DFT results

When rock-salt YS (Fm-3m) is calculated with r2SCAN+rVV10, the fully quasi-harmonic mean linear thermal expansivity at T = 300 K computed with r2SCAN is 11.6 ×10⁻⁶ K⁻¹ and the percentage of the positive CTE contribution offset by negative-Grüneisen modes at 300 K (r2SCAN) is 0.00 %.
When wolframite-type ScTaO4 (P2/c) is calculated with r2SCAN, the fully quasi-harmonic mean linear thermal expansivity at T = 300 K computed with r2SCAN is 4.0 ×10⁻⁶ K⁻¹ and the percentage of the positive CTE contribution offset by negative-Grüneisen modes at 300 K (r2SCAN) is 6 %.